Simulation summary

bare Cu(111), surface Cu atom (bonded to 9 Cu, and to N of the adsorbate; 0.2 Å above the adsorbate-free surface's top heavy atom) beside intact adsorbed HNEtMe, coverage 1.14 per nm² by r²SCAN+rVV10 => shortest bond length Cu-Cu 2.54 Å, longest bond length Cu-Cu 2.62 Å, bond length Cu-N (to the adsorbate) 2.13 Å